r2SCAN gives rhombohedral MnSnBr6 [R-3] a density of 4.687 g/cm³, a mean distance to the nearest neighbour of 2.653 Å, a lattice constant a of 6.652 Å, a lattice constant c of 18.11 Å and a mean distance from the Sn site to its 6 nearest neighbours of 2.649 Å.
rVV10 predicts that monoclinic GeIBr2 [C2/m] (remark: without LO-TO splitting) has a highest zone-center phonon of 288 cm⁻¹.